First-principles data

| compound | symmetry | system | experiment | functional | result |
|---|---|---|---|---|---|
| ZnB4Sn | Pmmm, orthorhombic | under 16 GPa pressure | - | PW91 | density of states N(E) averaged over approximately E_F ± 0.2 eV 0.158 states/eV per atom |
| AsGa2AlN4 | P-42m | - | - | revTPSS | density of states N(E) averaged over approximately E_F ± 0.2 eV 0.181 states/eV per atom |
| TaWMo2As4 | Pmm2, orthorhombic | - | - | r²SCAN | density of states N(E) averaged over approximately E_F ± 0.2 eV 0.485 states/eV per atom |
| BiFeO3 | R3m, rhombohedral | - | BiFeO3 (R3c): ordered moment = 3.75 μB (for Fe) | LAK | density of states N(E) averaged over approximately E_F ± 0.2 eV 0.163 states/eV per atom; spin polarization ratio near the Fermi energy -13.32 %; max. atomic spin moment m_s 4.192 Bohr magnetons |
| MnRu2CoGe2 | P3m1, trigonal | - | - | vdW-DF-cx | density of states N(E) averaged over approximately E_F ± 0.2 eV 0.474 states/eV per atom; spin polarization ratio near the Fermi energy 71.47 %; max. atomic spin moment m_s 3.099 Bohr magnetons |
| ZrMoN2 | P-6m2, hexagonal | uniaxial ε_[1-100] = +1%, ε_⊥ = 0 | - | SCAN | density of states N(E) averaged over approximately E_F ± 0.2 eV 0.449 states/eV per atom; mean Fermi speed 2.641 10⁵ m/s |
| Hf2Zr2TiN5 | R-3m, rhombohedral | biaxially strained by -0.5% in the (0001) plane | - | GGA-PBEsol | density of states N(E) averaged over approximately E_F ± 0.2 eV 0.359 states/eV per atom; strain energy 0.917 meV per atom; mean in-plane stress σ_∥ (positive = tensile) -2.506 GPa |
| LiCu4PAs2 | P4/mmm, tetragonal | under 4 GPa pressure | - | GGA-PBE | density of states N(E) averaged over approximately E_F ± 0.2 eV 0.445 states/eV per atom |
| Ag2CuSn | P-6m2, hexagonal | under 4 GPa pressure | - | GGA-PBEsol | density of states N(E) averaged over approximately E_F ± 0.2 eV 0.322 states/eV per atom |
| La2RuAlO6 | I4/m, tetragonal | under biaxial strain of +1% in the (001) plane, other dimensions fixed | - | GGA-PBE | density of states N(E) averaged over approximately E_F ± 0.2 eV 0.429 states/eV per atom; spin polarization ratio near the Fermi energy -90.83 %; max. atomic spin moment m_s 0.688 Bohr magnetons |
| TiMoSi2 | Pmm2 | +1.5% biaxial strain in the (001) plane, other dimensions held | - | optB88-vdW | density of states N(E) averaged over approximately E_F ± 0.2 eV 0.478 states/eV per atom; mean Fermi speed 5.154 10⁵ m/s |
| VW3 | Cmmm, orthorhombic | biaxially strained by -1% in the (001) plane | - | GGA-PBE | density of states N(E) averaged over approximately E_F ± 0.2 eV 0.476 states/eV per atom; strain energy 4.754 meV per atom; mean in-plane stress σ_∥ (positive = tensile) -4.969 GPa |
| TaW2Mo | Pmmm, orthorhombic | - | - | DFT-LDA | density of states N(E) averaged over approximately E_F ± 0.2 eV 0.408 states/eV per atom; mean Fermi speed 7.849 10⁵ m/s |
| MoReS4 | - | sheet, +1% uniaxial strain along a shortest lattice vector | - | r²SCAN | density of states N(E) averaged over approximately E_F ± 0.2 eV 0.544 states/eV per atom; strain energy 0.289 meV per atom; uniaxial membrane stress (negative in compression) 0.185 N/m |
| BaRhAgIn2 | I4mm, tetragonal | - | - | LAK | density of states N(E) averaged over approximately E_F ± 0.2 eV 0.579 states/eV per atom |
| InGa | Pm-3m, cubic | - | - | r²SCAN | density of states N(E) averaged over approximately E_F ± 0.2 eV 0.398 states/eV per atom; mean Fermi speed 14.97 10⁵ m/s |